Computed values

At the DFT-r2SCAN level, trigonal ordered Cs0.5Rb1.5KAs [P3m1, no. 156] (-2% uniaxial strain along [0001]) shows a calculated smallest direct gap of 0.502 eV.